Calculated properties

compound  symmetry  functional  result
AgF4Sb  P4/mmm  DFT (r2SCAN)  shear modulus (Hill average) 27.26 GPa; Young's modulus (Hill average) 74.06 GPa; elastic constant C11 144.2 GPa; elastic constant C12 75.86 GPa; elastic constant C13 59.04 GPa; elastic constant C33 117.1 GPa
BaCuScTe3  Cmcm  MACE-MPA-0 (machine-learned potential)  shear modulus (Hill average) 19.49 GPa; Young's modulus (Hill average) 50.03 GPa; Poisson's ratio (Hill average) 0.283; longitudinal speed of sound in a polycrystal 3.323 km/s; transverse speed of sound in a polycrystal 1.827 km/s; elastic Debye temperature 195.6 K
Pb2SSe4Sn4Te  Cmmm  DFT (PBEsol)  shear modulus (Hill average) 28.41 GPa; Young's modulus (Hill average) 72.32 GPa; Poisson's ratio (Hill average) 0.273; longitudinal speed of sound in a polycrystal 3.646 km/s; transverse speed of sound in a polycrystal 2.038 km/s; elastic Debye temperature 223.5 K
KLiSe  P4/nmm  vdW-DF2  shear modulus (Hill average) 15.06 GPa; Young's modulus (Hill average) 37.53 GPa; elastic constant C11 47.26 GPa; elastic constant C12 11.82 GPa; elastic constant C13 16.26 GPa; elastic constant C33 38.50 GPa
Ti2NbZn  I4/mmm  PET-MAD-S 1.6 (machine-learned potential)  shear modulus (Hill average) 40.69 GPa; Young's modulus (Hill average) 109.2 GPa; elastic constant C11 139.9 GPa; elastic constant C12 114.7 GPa; elastic constant C13 86.51 GPa; elastic constant C33 176.1 GPa
Sr4CaO5  I4/m  rigid-ion Morse (force field)  shear modulus (Hill average) 44.96 GPa; Young's modulus (Hill average) 114.1 GPa; elastic constant C11 167.6 GPa; elastic constant C12 48.16 GPa; elastic constant C13 31.17 GPa; elastic constant C33 182.4 GPa
MoFe2Pt3  P4/mmm  PET-OMat-S (machine-learned potential)  shear modulus (Hill average) 101.0 GPa; Young's modulus (Hill average) 260.6 GPa; elastic constant C11 388.3 GPa; elastic constant C12 59.76 GPa; elastic constant C13 163.3 GPa; elastic constant C33 323.3 GPa
CuHf4Pd  P4/mmm  PET-MAD-S 1.6 (machine-learned potential)  shear modulus (Hill average) 47.06 GPa; Young's modulus (Hill average) 124.4 GPa; elastic constant C11 166.8 GPa; elastic constant C12 68.65 GPa; elastic constant C13 107.0 GPa; elastic constant C33 153.2 GPa